Co8NbTa2Ti in R3m
functional: PBE+rVV10L
remark: doubtful: it includes the strain energy of another functional's geometry
enthalpy of formation: -0.23 eV per atom

NaLuPd6O8 in Pm-3
functional: PBE
enthalpy of formation: -1.05 eV per atom